Computed values

Q: What does scalar-relativistic r2SCAN give for the isolated neutral Si–Se diatomic system (lowest electronic state obtained, classical binary collision, repulsive part of the potential only, selenium on silicon at rest, incident energy in the lab frame) (remark: not checked against measurements)?
A: The nuclear stopping cross section (at 381 eV) is 507 eV Å², the nuclear stopping cross section (at 1144 eV) is 869 eV Å², the nuclear stopping cross section (at 3812 eV) is 1460 eV Å² and the nuclear stopping cross section (at 11436 eV) is 2030 eV Å².

Task: estimate the PBEsol on HSE06 geometries result for the point defect N_O in HfO₂ [Pca2₁] (charge 0, spin 1/2, on the O site with 3 Hf at a mean 2.10 Å, about C1 symmetry, nucleus: Hf with 6 O at 2.04 to 2.23 Å and 1 N at 2.18 Å, 2.18 Å from the atom with the most spin) (remark: the electron may be partly the host's own; the isotropic part lacks core polarization).
Answer: isotropic ¹⁷⁷Hf hyperfine coupling a -14.6 MHz and axial ¹⁷⁷Hf hyperfine coupling b (A∥ = a + 2b) -0.55 MHz

Task: estimate the DFT-r2SCAN result for an O atom (bonded to 1 In, 1 Ga and 2 Zn; to 1 In and 3 Zn without the defect; 2.70 Å from the defect) at an O vacancy (charge +2; the missing O was bonded to 1 In, 1 Ga and 2 Zn; nearest metals Ga at 2.0 Å, Zn at 2.1 Å, Zn at 2.6 Å, In at 2.7 Å and Zn at 3.2 Å) in amorphous oxide with a metal composition of In:Ga:Zn = 1:1:4 (remark: such values missed their lab check; a learned potential made the glass; includes a lasting rearrangement of the glass).
Answer: quadrupole coupling C_Q of ¹⁷O 3.42 MHz and field-gradient asymmetry η 0.62

Q: What does PBE0-D3(BJ)/SMD//B3LYP-D4 with no outer waters give for the aqueous conversion of [Cu(NH2OH)(H2O)3]⁺ (roughly seesaw, singlet, ligand bound by 1 amine N, protonated at O on N) to [Cu(NH2OH)(H2O)2]⁺ (T-shaped, singlet, ligand bound by 1 amine N, protonated at O on N) (balanced by liquid water; ligand, in any protonation state: hydroxylamine) (remark: not checked against measurements)?
A: The standard Gibbs energy change at 25 °C is -6.3 kJ/mol.

Task: estimate the rev-vdW-DF2 result for the reaction ScCl3* + AlCl2* → AlCl3* + ScCl2* on Al/Sc-terminated Al3Sc(111) (remark: this method missed its lab check; the barrier may be too low, as DFT didn't follow the whole path; the top lies below the separated reactants or products).
Answer: activation barrier from the separately adsorbed reactants 0.56 eV

Q: What does ωB97X-D3(BJ) give for gaseous SiH2(SH)⁻ (singlet, anion of: dihydrido(sulfanyl)silicon)?
A: The Si-H distance (center to ligand) is 1.533 Å, the Si-S distance is 2.270 Å, the H-Si-H angle is 94 degrees and the H-Si-S angle is 96 degrees.

Task: estimate the DFT (LDA) result for polar orthorhombic (Pca21) ZrO₂ with Ge on 6.25% of the cation sites (zero pressure, one Zr₃₀Ge₂O₆₄ SQS) (remark: not checked against measurements).
Answer: mean optical permittivity 5.44

Q: What does PBEsol on rescaled r2SCAN geometries (VASP) give for Sb substituting for Ga at an extrinsic stacking fault (ESF) on (111) in GaAs [F4̄3m] (charge q = 0, vs. the same site in the bulk crystal) (remark: not checked against measurements)?
A: The site energy (1.2 Å from the fault's middle towards the anion face, in cubic stacking) is -0.165 eV, the site energy (2.0 Å from the fault's middle towards the cation face, in hexagonal stacking) is -0.089 eV and the site energy (5.3 Å from the fault's middle towards the cation face, in cubic stacking) is -0.170 eV.

Task: estimate the transition-state theory on r2SCAN+rVV10 result for one H2O molecule in Al₂SiO₅ (amorphous) (at one cell's limiting aperture, a ring window of 4 Al, 2 Si and 6 O atoms, centered 1.54 Å from the closest atom of the undeformed glass, nearest contact H–O 1.48 Å) (remark: not checked against measurements; a learned potential made the glass; bonds of the glass change; may hold only below about 10^-7 Pa; for the intact gas, which may also react with the glass; a lower path may be missing; uncertain by an order of magnitude or more; a real film may be far more permeable).
Answer: log10 of the permeability in mol/(m s Pa) (that cell's, dilute gas, 25 °C) -25.4

Q: What does DFT-PBEsol give for Vac_Ni-mediated Mo_Ni diffusion in orthorhombic NiSi [Pnma] (path: the lowest for long-range travel along one line) (remark: a rival form or path lies close; not checked against measurements)?
A: The migration volume (positive if pressure raises the barrier) is 9.4 Å³, the slope of the migration barrier with tensile biaxial strain in the (001) plane is 0 meV/% and the slope of the migration barrier with tensile strain under uniaxial stress along [100] is 18 meV/%.

Q: What does HSE06 on r2SCAN+rVV10 geometries give for a freestanding Al₂O₃ thin film with (001) surfaces and 6 cation layers derived from the bulk θ structure (C2/m) (11.8 × 2.9 × 5.6 Å cell setting, +2% equibiaxial strain, adsorbate-free) (remark: not checked against measurements; the k-mesh can miss a band edge)?
A: The ionisation energy (mean of both faces) is 9.18 eV, the electron affinity (mean of both faces) is 4.23 eV and the calculated band gap (counting any surface states) is 4.95 eV.

Q: What does scalar-relativistic PBE0 give for the isolated neutral S–Pd diatomic system (state: lowest found, energy reference: free atoms) (remark: not checked against measurements)?
A: The interaction energy (2 Å apart) is -2.646 eV.

Q: What does r2SCAN+rVV10 give for tetragonal (P42/nmc) HfO2 with La on 3.12% of the cation sites, Gd on 3.12% of the cation sites and compensating vacancies on 1.56% of the O sites (stress-free, one quasi-random Hf30LaGdO63 cell) (remark: not checked against measurements; the tetragonal cell is distorted, and is tetragonal only on average)?
A: The shortest edge of the pseudocubic cell is 5.093 Å, the middle edge of the pseudocubic cell is 5.095 Å and the longest edge of the pseudocubic cell is 5.172 Å.

Q: What does HSE06-D3(BJ)//r2SCAN+rVV10 give for a neutral In atom on Ga's site in clean GaN(000-1)-2×2 with Ga adatoms (1.05 nm² cell) (remark: r2SCAN+rVV10 missed its lab check)?
A: The segregation energy from the sixth atomic layer to an adatom's place (negative if favourable) is -0.88 eV, the segregation energy from the sixth atomic layer to the second atomic layer (negative if favourable) is -1.13 eV and the segregation energy from the sixth atomic layer to the fourth atomic layer (negative if favourable) is -0.05 eV.

Task: estimate the rev-vdW-DF2 result for a coherent epitaxial Co film on Ag(111) (remark: the same calculation in r2SCAN+rVV10 missed its lab check on wetting).
Answer: energy per atom to add monolayer 1 from the unstrained bulk metal (negative if it wets) 1.52 eV, energy per atom to add monolayer 2 from the unstrained bulk metal 0.11 eV, energy per atom to add monolayer 3 from the unstrained bulk metal 0.48 eV, change in surface energy from the first monolayer, against the bulk metal 3.32 J/m², binding energy per atom of the first monolayer against free atoms (positive if bound) 3.65 eV and energy per atom to bury the first monolayer under the substrate's top layer -0.41 eV

Q: What does ωB97M-V//ωB97X-D3(BJ) give for dissociative electron capture by gaseous TiCl₃(O₂CH) to give TiCl₂(O₂CH) + Cl⁻ (remark: not checked against measurements)?
A: The thermochemical threshold energy at 0 K is -0.58 eV.

Q: What does transition-state theory on rev-vdW-DF2//r2SCAN+rVV10 (no better than guessing on published processes) give for the initial uptake of tetrakis(dimethylamido)hafnium after the inhibitor methanesulfonic acid (100 Pa; a layer with a one-molecule gap in each cell wherever it stays) on bare Cu(111) versus amorphous SiO2 with 4.1 OH per nm² (precursor at 10 Pa) (remark: this method missed its lab check on sticking probabilities; first steps on ideal surfaces, not a film's selectivity; one patch of a glass that a learned potential made; the slab has a lower form; this approach missed its lab check on selectivity; uptake on Cu(111) is rough; uptake on SiO2 is rough)?
A: The log10 of the uptake rate on Cu(111) over that on SiO2 (150 °C) is 2.0.

Q: What does r2SCAN-D4/SMD//B3LYP-D4 give for the aqueous cleavage of the In-O bond of [In(OH)3-OSi(OH)3]⁻ (a cluster model of a silicate of In) by H2O2 (keeping its O-O bond) (3 additional explicit water molecules, 1 M etchant, pathway in which the metal first binds the incoming group) (remark: this method missed its lab check; includes the metal's uptake of water; the metal may hold too few waters; forms with a further bridge, which can be much lower, were left out)?
A: The Gibbs energy of the product complex relative to the separated reactants (25 °C) is -3.8 kJ/mol.

Task: estimate the DFT-r2SCAN result for the 40 In atoms in amorphous oxide with a metal composition of In:Ga:Zn = 5:1:3 (non-defective cell, melt-quench realization 3) (remark: such values missed their lab check, which had only other elements; a learned potential made the glass).
Answer: mean size of the quadrupole coupling C_Q of ¹¹⁵In (over all) 199 MHz, mean size of the quadrupole coupling C_Q of ¹¹⁵In (over the 21 bonded to 5 O) 201 MHz and mean size of the quadrupole coupling C_Q of ¹¹⁵In (over the 18 bonded to 6 O) 192 MHz

Task: estimate the scalar-relativistic r2SCAN result for an isolated pair of neutral Mo and Re atoms (lowest electronic state found).
Answer: highest occupied orbital energy (0.35 Å apart) -3.63 eV, highest occupied orbital energy (0.4 Å apart) -3.18 eV, highest occupied orbital energy (0.45 Å apart) -2.76 eV, highest occupied orbital energy (0.5 Å apart) -3.20 eV, highest occupied orbital energy (0.6 Å apart) -3.30 eV and highest occupied orbital energy (0.7 Å apart) -3.56 eV

Q: What does ωB97M-V//ωB97X-D3(BJ) give for gaseous SiF4(NHMe2) (name: (dimethylamine)tetrafluorosilicon) (remark: the ion is at best metastable)?
A: The Si 3s share of the extra electron's orbital in the fragmented anion is 37 %, the Si 3p share of the extra electron's orbital in the fragmented anion is 28 %, the F 2p share of the extra electron's orbital in the fragmented anion is 23 %, the share of the extra electron's orbital in the fragmented anion that lies outside the free atoms' occupied shells is 11 % and the root-mean-square radius of the extra electron's orbital in the fragmented anion is 1.7 Å.

Task: estimate the DFT-PBEsol result for Al₃V [I4/mmm] (Al3Ti-type structure) (remark: not checked against measurements).
Answer: Schottky defect formation energy per formula unit (defects far apart) 6.74 eV, antisite pair formation energy (defects far apart) 3.15 eV, Al Frenkel pair formation energy (defects far apart) 6.82 eV and V Frenkel pair formation energy (defects far apart) 6.02 eV

Q: What does DFT (LDA) give for ZrO₂:Al (monoclinic P21/c, Al = 6.25% of cations, compensating V_O = 1.56% of O sites, adjacent cation planes ⊥ polar-phase b filled sequentially with Al) (Zr₃₀Al₂O₆₃ periodic cell, no epitaxial constraint, relaxed lattice) (remark: not checked against measurements)?
A: The shortest edge of the pseudocubic cell is 5.072 Å, the middle edge of the pseudocubic cell is 5.142 Å and the longest edge of the pseudocubic cell is 5.249 Å.

Task: estimate the r2SCAN + spin-orbit coupling + Boltzmann transport with a constant mean free path result for ThCr2Si2-type BaRu₂As₂ (DFT-r2SCAN optimised crystal structure) (remark: the same calculation in r2SCAN missed its lab check).
Answer: ordinary weak-field Hall coefficient at 295 K (negative if electron-like) (field along a) 5.84 ×10⁻¹⁰ m³/C, ordinary weak-field Hall coefficient at 295 K (negative if electron-like) (field along c) -3.77 ×10⁻¹⁰ m³/C and ordinary weak-field Hall coefficient at 295 K (negative if electron-like) (averaged over directions) 2.64 ×10⁻¹⁰ m³/C